Simulation summary

Q: What does spin-polarised G0W0@r2SCAN (with PBEsol+U's spin-orbit coupling added) give for CuFeO3 [#148]?
A: The energy separation between spin-up and spin-down conduction band minima from single-shot GW on r2SCAN with SOC is 0.69 eV, the spin–orbit-corrected G₀W₀(r²SCAN) bandgap is 0.87 eV and the energy of the lowest unoccupied d level above the conduction band minimum (G0W0 on r2SCAN, with SOC) is 0.00 eV.

Q: What does spin-polarised G0W0@r2SCAN (with r2SCAN+U's spin-orbit coupling added) give for α-CuV2O6 [#2]?
A: The energy separation between spin-up and spin-down conduction band minima from single-shot GW on r2SCAN with SOC is 0.00 eV, the spin–orbit-corrected G₀W₀(r²SCAN) bandgap is 2.39 eV and the energy of the lowest unoccupied d level above the conduction band minimum (G0W0 on r2SCAN, with SOC) is 0.00 eV.

Task: estimate the spin-polarised G0W0@r2SCAN (with r2SCAN+U's spin-orbit coupling added) result for FeZrSbO6 [P42nm].
Answer: energy separation between spin-up and spin-down conduction band minima from single-shot GW on r2SCAN with SOC 0.00 eV, spin–orbit-corrected G₀W₀(r²SCAN) bandgap 3.66 eV and energy of the lowest unoccupied d level above the conduction band minimum (G0W0 on r2SCAN, with SOC) 0.00 eV